Computed values

## SrZnGa2 (Cmcm)
r2SCAN results
DOS within ~0.2 eV of EF: 0.319 states/eV per atom

## CaCo2As2 (P4/nmm)
HISS results
theoretical bandgap energy: 0.0 eV

## Ga4NPAs2 (Amm2), substitutional Sb impurity at the As site, 1 out of 8
r2SCAN+rVV10 results
ΔE_sub: 1.1 eV

## Zr5Ti3O4 (Cm)
PBEsol+DMFT results
maximum dynamically screened moment of a d shell in the paramagnetic state: 0.108 Bohr magnetons
largest instantaneous d-electron local moment: 1.546 Bohr magnetons
m*/m_band: 1.114

## ScCo4Sb2 (P42/mnm), (100) surface, 10.9 Å film
r2SCAN results
surface energy per unit area: 1.1 J m⁻²

## Ca2Au3InAl4 (P-4m2), neutral In-on-Au antisite defect (5-fold site), 30-atom supercell, elemental reference states
PET-OMat-S (machine-learned potential) results
defect formation energy: 1.5 eV

## Sc4SiSe3 (100) (I4/mmm), 8.1 Å slab
r2SCAN results
surface energy per unit area: 0.6 J m⁻²

## HgZnSSe (P2221), substitutional Te impurity at the Se site, Te doping level: 25%
WC results
theoretical E_LUMO − E_HOMO: 0.097 eV

## Y2Pt4Al3Sn (C222), substitutional Co impurity at the Pt site (site 1 of 3), 1 out of 12
PBEsol results
DOS within ~0.4 eV of EF: 0.497 states/eV per atom

## Sc2Zn2O5 (P-3m1)
r2SCAN+D3(BJ)-ATM results
theoretical bandgap energy: 3.3 eV

## Sr3NBi (P63/mmc), substitutional O impurity at the N site, 1 out of 6
r2SCAN results
cell parameter a: 7.335 Å
c: 6.377 Å
⟨dNN⟩ (dopant site, 6-fold coordination): 2.559 Å
relative change in volume per atom: 0.173 %

## NiCu2Al3 (P4/mmm)
r2SCAN results
cell parameter a: 2.931 Å
c: 8.711 Å

## PdNi3B2 (110) (Fmm2), 3.7 Å slab
r2SCAN results
average nearest-neighbour interatomic distance: 1.953 Å
geometric slab thickness excluding atomic radii: 2.503 Å
shortest interatomic distance: 1.840 Å

## ScInN2 (11-20) (P3m1), 7.1 Å slab
HISS results
ionization energy: 5.4 eV

## Ta2W2Se7Te (Pm), substitutional Nb impurity at the Ta site (next to 5 Se and 1 Te), 1 out of 4
r2SCAN+rVV10 results
cell parameter a: 5.908 Å
cell parameter along the b axis: 3.409 Å
c: 13.14 Å
⟨dNN⟩ (dopant site, 6-fold coordination): 2.618 Å
relative change in volume per atom: -0.051 %

## Co2Ni3Si10 (I4/mmm)
PBEsol+DMFT results
maximum dynamically screened moment of a d shell in the paramagnetic state: 0.046 Bohr magnetons
largest instantaneous d-electron local moment: 1.279 Bohr magnetons

## Hf2VTe6 (C2/m), free-standing 2D crystal, 2 layers thick
r2SCAN results
remark: doubtful
DOS within ~0.2 eV of EF: 0.337 states/eV per atom

## Na2CdSnBr6 (R3), substitutional In impurity at the Sn site, 1 out of 4
r2SCAN+rVV10 results
M_tot per cell: 1 Bohr magnetons
max. atomic spin moment ms: 0.360 Bohr magnetons

## V5S4 (101) (I4/m), 5.9 Å slab
r2SCAN+D3(BJ)-ATM results
DOS within ~0.2 eV of EF: 0.603 states/eV per atom

## RbKCuAs (P21/m)
N12-SX results
theoretical maximum bandgap in the neighbourhood of the Fermi energy: 1.782 eV
theoretical E_LUMO − E_HOMO: 1.782 eV

## RhCu4Al5 (110) (P4/m), 9.3 Å slab
PBEsol+DMFT results
maximum dynamically screened moment of a d shell in the paramagnetic state: 0.060 Bohr magnetons
largest instantaneous d-electron local moment: 1.085 Bohr magnetons
m*/m_band: 1.019

## FePd4 (110) (I4/m), 8.6 Å slab
PBEsol results
WF: 4.8 eV

## In2AlBSb4 (010) (Cm), 8.6 Å slab
HSE06 results
remark: doubtful: it includes the strain energy of another functional's geometry
surface energy per unit area: 0.3 J m⁻²

## Ca2Sc2AlSe6 (C2/m)
r2SCAN results
DOS within ~0.4 eV of EF: 0.353 states/eV per atom
VRH shear modulus G: 35.48 GPa
isotropic Young's modulus in the Voigt–Reuss–Hill (VRH) scheme: 86.49 GPa
Ca2Sc3Se6–Ca2Al3Se6 mixing energy (C2/m endmembers as reference): 4.825 meV atom⁻¹
isotropic Poisson ratio (VRH): 0.219
longitudinal sound velocity vl (polycrystalline): 4.849 km s⁻¹